Crystal, System, Functional, Remark, ⁷¹Ga quadrupolar coupling constant C_Q [MHz]
amorphous InGaZnO4 (cooled at 3 K/ps), "Ga atom (bonded to 4 O; 3.82 Å from the defect) at an O vacancy holding one H (charge -1; as H on metal; the missing O was bonded to 1 In, 1 Ga and 1 Zn; nearest metals In at 1.7 Å, Ga at 1.8 Å, Zn at 2.1 Å, Zn at 2.8 Å and Ga at 3.1 Å)", LAK on r²SCAN geometries, "such values missed their lab check; a learned potential made the glass; metals trap two of the electrons, and in HSE06 such forms are almost never as stable as charge +1", -17.3
Ga2O3 in the amorphous state, "Ga atom (bonded to 4 O; to 5 O without the defect; 2.97 Å from the defect) at an O vacancy (charge +2; the missing O was bonded to 3 Ga; nearest metals Ga at 2.0 Å, Ga at 2.1 Å, Ga at 2.7 Å, Ga at 3.0 Å and Ga at 3.0 Å)", HSE06 on r²SCAN geometries, such values missed their lab check; a learned potential made the glass, 18.9